crystal	case	method	remark	result
H-covered Si(001)-(2×1) with rebonded SB step edges, apart from the reacting sites	reaction GeCl2(g) → GeCl2* (addition to dangling bonds; the Ge atom bridges the two sites) at the two atoms of the upper terrace's last dimer (bare Si and bare Si), 4.73 nm² surface cell	transition-state theory on r²SCAN+rVV10	this method missed its lab check on barriers; a lower path may exist	log10 of the surface reaction rate constant in s⁻¹, starting from the adsorbed state, at 400 °C 10.0; log10 of the surface reaction rate constant in s⁻¹, starting from the adsorbed state, at 600 °C 10.6; log10 of the surface reaction rate constant in s⁻¹, starting from the adsorbed state, at 800 °C 11.0; log10 of the surface reaction rate constant in s⁻¹, starting from the adsorbed state, at 1000 °C 11.2
amorphous SiO2 with 4.1 × 10¹⁴ OH groups/cm²	reaction O-H* + InMe3 → O-InMe2* + CH4 (first ligand exchange), 1.45 nm² supercell	transition-state theory on r²SCAN+rVV10	this method missed its lab check on barriers; one patch of a glass that a learned potential made	base-10 logarithm of the forward reaction rate constant (s⁻¹) from the adsorbed complex at 100 °C 11.3; base-10 logarithm of the forward reaction rate constant (s⁻¹) from the adsorbed complex at 200 °C 11.6; base-10 logarithm of the forward reaction rate constant (s⁻¹) from the adsorbed complex at 300 °C 11.8; base-10 logarithm of the forward reaction rate constant (s⁻¹) from the adsorbed complex at 400 °C 11.9
H-terminated Si(001)-(2×1) except at the reaction site	reaction AsH2C(CH3)3(g) → AsHC(CH3)3* + H* (dissociative adsorption; AsHC(CH3)3 goes to the Si atom and H to the Ge atom) at the two atoms of one dimer (bare Si and bare Ge), 2.36 nm² surface cell	transition-state theory on HSE06-D3(BJ)//r²SCAN+rVV10	r2SCAN+rVV10 missed its lab check on barriers	log10 of the surface reaction rate constant in s⁻¹, starting from the adsorbed state, at 400 °C 8.4; log10 of the surface reaction rate constant in s⁻¹, starting from the adsorbed state, at 600 °C 9.4; log10 of the surface reaction rate constant in s⁻¹, starting from the adsorbed state, at 800 °C 10.1; log10 of the surface reaction rate constant in s⁻¹, starting from the adsorbed state, at 1000 °C 10.5
bare Rh(111)	reaction MoCl5 → MoCl4* + Cl* (dissociative adsorption), 0.99 nm² cell	transition-state theory on RPBE//r²SCAN+rVV10	r2SCAN+rVV10 missed its lab check on barriers; its electronic state is in doubt; r2SCAN+rVV10's magnetism here may be an artefact	log10 of the surface reaction rate constant in s⁻¹, starting from the adsorbed state, at 100 °C 11.1; log10 of the surface reaction rate constant in s⁻¹, starting from the adsorbed state, at 200 °C 11.5; log10 of the surface reaction rate constant in s⁻¹, starting from the adsorbed state, at 300 °C 11.7; log10 of the surface reaction rate constant in s⁻¹, starting from the adsorbed state, at 400 °C 11.9
β-Si3N4(0001) with 6.0 surface NH2 and 6.0 surface NH species per square nanometre	reaction N-HfCl(NH2)2* + NH3 → N-Hf(NH2)3* + HCl (co-reactant's ligand exchange; following N-H* + HfCl4 → N-HfCl3* + HCl and then N-HfCl3* + NH3 → N-HfCl2(NH2)* + HCl and then N-HfCl2(NH2)* + NH3 → N-HfCl(NH2)2* + HCl; the grafted Hf is bonded to one N and three NH2 of the surface), 1.50 nm² surface cell	transition-state theory on ωB97M-V//r²SCAN+rVV10	r2SCAN+rVV10 missed its lab check on barriers; the products lie above the transition state	log10 of the surface reaction rate constant in s⁻¹, starting from the adsorbed state, at 300 °C 4.5; log10 of the surface reaction rate constant in s⁻¹, starting from the adsorbed state, at 400 °C 5.6
H-terminated Ge(001)-(2×1) except at the reaction site	reaction Si2H5* → SiH* + SiH4(g) (elimination from an adsorbed fragment; the group's SiH3 leaves with one of its own H atoms) at the two atoms of one dimer (Ge-Si2H5 and Ge-H), 2.56 nm² surface cell	transition-state theory on ωB97M-V//r²SCAN+rVV10	not checked against measurements; the products lie above the transition state	decadic logarithm of the kinetic constant in 1/s from the starting configuration of the reaction path at 300 °C -2.0; decadic logarithm of the kinetic constant in 1/s from the starting configuration of the reaction path at 400 °C 0.3; decadic logarithm of the kinetic constant in 1/s from the starting configuration of the reaction path at 500 °C 2.0
α-phase Al2O3(0001) surface after hydroxylation, with an areal density of bridging OH of 15.3 nm⁻²	reaction O-H* + Si(nPr)Cl3 → O-Si(nPr)Cl2* + HCl (first ligand exchange), 1.37 nm² surface cell	transition-state theory on ωB97M-V//r²SCAN+rVV10	r2SCAN+rVV10 missed its lab check on barriers	log10 of the surface reaction rate constant in s⁻¹, starting from the adsorbed state, at 100 °C -5.1; log10 of the surface reaction rate constant in s⁻¹, starting from the adsorbed state, at 200 °C -1.6; log10 of the surface reaction rate constant in s⁻¹, starting from the adsorbed state, at 300 °C 0.7; log10 of the surface reaction rate constant in s⁻¹, starting from the adsorbed state, at 400 °C 2.3
adsorbate-free GaP(110)	reaction Mg (adatom) + Ga (top layer) → Mg (top layer) + Ga (adatom) (an adatom's exchange into the top layer), 1.25 nm² surface cell	transition-state theory on RPBE//r²SCAN+rVV10	not checked against measurements	decadic logarithm of the kinetic constant for passing over the barrier, k in s⁻¹, at 400 °C 6.0; decadic logarithm of the kinetic constant for passing over the barrier, k in s⁻¹, at 550 °C 7.4; decadic logarithm of the kinetic constant for passing over the barrier, k in s⁻¹, at 700 °C 8.3
amorphous InGaZnO4 with 6.9 × 10¹⁴ OH groups/cm²	reaction O-GaCl2* + H2O → O-GaCl(OH)* + HCl (co-reactant's ligand exchange; following O-H* + GaCl3 → O-GaCl2* + HCl; the grafted Ga is bonded to one O and one OH of the surface), 1.16 nm² supercell	transition-state theory on HSE06-D3(BJ)//r²SCAN+rVV10	r2SCAN+rVV10 missed its lab check on barriers; one patch of a glass that a learned potential made; the barrier may be largely the molecule's release from another site; the products lie above the transition state	base-10 logarithm of the forward reaction rate constant (s⁻¹) from the adsorbed complex at 300 °C 4.1; base-10 logarithm of the forward reaction rate constant (s⁻¹) from the adsorbed complex at 400 °C 5.5
hydroxylated (111) surface of bixbyite-type Y2O3, bearing 3.1 bridging OH groups per square nanometre	reaction O-H* + HfCl4 → O-HfCl3* + HCl (first ligand exchange), 1.94 nm² surface cell	transition-state theory on ωB97M-V//r²SCAN+rVV10	r2SCAN+rVV10 missed its lab check on barriers; a barrierless path may exist; a lower path may exist; the products lie above the transition state; the saddle may be that of another motion	log10 of the surface reaction rate constant in s⁻¹, starting from the adsorbed state, at 100 °C -7.5; log10 of the surface reaction rate constant in s⁻¹, starting from the adsorbed state, at 200 °C -3.0; log10 of the surface reaction rate constant in s⁻¹, starting from the adsorbed state, at 300 °C 0.0; log10 of the surface reaction rate constant in s⁻¹, starting from the adsorbed state, at 400 °C 2.0
4H-SiC(0001), with one OH on each top Si atom	reaction O-H* + HfCl4 → O-HfCl3* + HCl (first ligand exchange), 0.98 nm² surface cell	transition-state theory on r²SCAN+rVV10	this method missed its lab check on barriers; on the hexagonally stacked one of this polytype's two terraces	log10 of the surface reaction rate constant in s⁻¹, starting from the adsorbed state, at 100 °C 9.8; log10 of the surface reaction rate constant in s⁻¹, starting from the adsorbed state, at 200 °C 10.4; log10 of the surface reaction rate constant in s⁻¹, starting from the adsorbed state, at 300 °C 10.8; log10 of the surface reaction rate constant in s⁻¹, starting from the adsorbed state, at 400 °C 11.0